Calculated properties

At the r2SCAN+rVV10 level, a shorted capacitor of wurtzite AlN (0001) between Nb(110) electrodes (8 cation planes thick, bcc Nb strained to fit the film, abrupt single-domain model) (remark: not checked against measurements) shows a normalized out-of-plane polarization P/P_bulk in the middle of the film of 101 %.